Simulation summary

[ωB97M-V//ωB97X-D3(BJ)] dissociative (e,2e) reaction of gas-phase NbI2 leading to neutral NbI and the I⁺ ion (remark: not checked against measurements; includes a large, rough spin-orbit shift): thermochemical threshold E_th(0 K) = 13.70 eV
[r2SCAN-D4//ωB97X-D3(BJ)] Cl-loss channel forming HfBr⁻ in DEA to gaseous HfClBr (remark: not checked against measurements): thermochemical threshold E_th(0 K) = 4.65 eV
[CCSD(T)//ωB97X-D3(BJ)] the gas-phase dissociative electron attachment e⁻ + GeClI3 → GeI3⁻ + Cl (remark: not checked against measurements): thermochemical threshold E_th(0 K) = -0.26 eV
[CCSD(T)//ωB97X-D3(BJ)] gas-phase electron-impact dissociative ionization e + AlCl(NH2) → Al(NH2)⁺ + Cl + 2e (remark: not checked against measurements): thermochemical threshold E_th(0 K) = 11.74 eV
[ωB97M-V//ωB97X-D3(BJ)] gas-phase dissociative ionization e⁻ + Rh(C5Me5)(cod) → Rh(C5Me5) + cod⁺ + 2 e⁻, cod: 1,5-cyclooctadiene (remark: not checked against measurements; the double hybrid and the other functionals disagree): thermochemical threshold E_th(0 K) = 12.18 eV
[r2SCAN-D4//ωB97X-D3(BJ)] gas-phase ion-pair formation e⁻ + SiMe2(NCO) → SiMe(NCO)⁺ + CH3⁻ + e⁻ (remark: not checked against measurements): thermochemical threshold E_th(0 K) = 10.68 eV
[PBE0-D3(BJ)//ωB97X-D3(BJ)] reaction GeF2(OH)(g) + e⁻ → GeF2⁻(g) + OH(g) (remark: not checked against measurements): thermochemical threshold E_th(0 K) = 1.11 eV
[PBE0-D3(BJ)//ωB97X-D3(BJ)] gas-phase dissociative ionization e⁻ + MeOCH2CH2OMe → CH2OMe⁺ + CH2OMe + 2 e⁻, parent molecule: 1,2-dimethoxyethane: thermochemical threshold E_th(0 K) = 10.43 eV
[B2GP-PLYP-D3(BJ)//ωB97X-D3(BJ)] the gas-phase dissociative electron attachment e⁻ + Si(OMe)3(OAc) → Si(OMe)3⁻ + OAc (remark: not checked against measurements): thermochemical threshold E_th(0 K) = 4.08 eV
[CCSD(T)//ωB97X-D3(BJ)] gas-phase dissociative electron attachment e⁻ + SiMeF2 → SiMeF + F⁻ (remark: not checked against measurements): thermochemical threshold E_th(0 K) = 1.83 eV
[PBE0-D3(BJ)//ωB97X-D3(BJ)] NH2⁻ formation from SiH(NH2) by gas-phase DEA with loss of neutral SiH (remark: not checked against measurements): thermochemical threshold E_th(0 K) = 3.86 eV
[B2GP-PLYP-D3(BJ)//ωB97X-D3(BJ)] dissociative (e,2e) reaction of gas-phase PO(OH) leading to neutral P(OH) and the O⁺ ion (remark: not checked against measurements): thermochemical threshold E_th(0 K) = 20.65 eV
[ωB97M-V//ωB97X-D3(BJ)] gas-phase ion-pair formation e⁻ + Hhfac → CF3C(OH)CHCO⁺ + CF3⁻ + e⁻, parent molecule: hexafluoroacetylacetone (enol) (remark: not checked against measurements): thermochemical threshold E_th(0 K) = 8.78 eV
[B2GP-PLYP-D3(BJ)//ωB97X-D3(BJ)] the gas-phase dissociative ionization e⁻ + BOCl → BCl⁺ + O + 2 e⁻ (remark: not checked against measurements): thermochemical threshold E_th(0 K) = 18.02 eV
[ωB97M-V//ωB97X-D3(BJ)] the gas-phase dissociative electron attachment e⁻ + HfMeCl3 → HfCl3 + CH3⁻ (remark: not checked against measurements): thermochemical threshold E_th(0 K) = 3.36 eV
[PBE0-D3(BJ)//ωB97X-D3(BJ)] gas-phase dissociative electron attachment e⁻ + SnMe2I → SnMeI⁻ + CH3 (remark: not checked against measurements): thermochemical threshold E_th(0 K) = 0.02 eV
[ωB97M-V//ωB97X-D3(BJ)] gas-phase ion-pair formation e⁻ + guan → (CH3)2CHNCNCH(CH3)2⁺ + NMe2⁻ + e⁻, parent molecule: the neutral radical of the N,N'-diisopropyl-2-dimethylamidoguanidinato ligand (remark: not checked against measurements): thermochemical threshold E_th(0 K) = 8.63 eV
[r2SCAN-D4//ωB97X-D3(BJ)] the gas-phase dissociative electron attachment e⁻ + GaMe(OH)2 → Ga(OH)2 + CH3⁻ (remark: not checked against measurements): thermochemical threshold E_th(0 K) = 3.09 eV
[PBE0-D3(BJ)//ωB97X-D3(BJ)] gas-phase dissociative ionization e⁻ + Si(vinyl)Cl3 → Si(vinyl)Cl2 + Cl⁺ + 2 e⁻ (remark: not checked against measurements): thermochemical threshold E_th(0 K) = 17.60 eV
[CCSD(T)//ωB97X-D3(BJ)] gas-phase electron-impact dissociative ionization e + InClBr2 → InClBr⁺ + Br + 2e (remark: not checked against measurements): thermochemical threshold E_th(0 K) = 11.13 eV
[PBE0-D3(BJ)//ωB97X-D3(BJ)] the gas-phase dissociative ionization e⁻ + Hf(NMe2)(OH) → Hf(OH) + NMe2⁺ + 2 e⁻ (remark: not checked against measurements; a ground state's spin is unsure; the ion is taken intact, though it has a lower isomer): thermochemical threshold E_th(0 K) = 12.49 eV
[PBE0-D3(BJ)//ωB97X-D3(BJ)] ionizing electron–AlH(NH2) collision producing AlH + NH2⁺ + 2e in the gas phase (remark: not checked against measurements): thermochemical threshold E_th(0 K) = 14.22 eV
[PBE0-D3(BJ)//ωB97X-D3(BJ)] gas-phase dissociative ionization e⁻ + MoCl(OEt) → MoCl⁺ + OEt + 2 e⁻ (remark: not checked against measurements; a structure keeps a stray imaginary mode): thermochemical threshold E_th(0 K) = 11.55 eV
[PBE0-D3(BJ)//ωB97X-D3(BJ)] the gas-phase dissociative ionization e⁻ + IrF2Cl → IrFCl⁺ + F + 2 e⁻ (remark: not checked against measurements): thermochemical threshold E_th(0 K) = 13.34 eV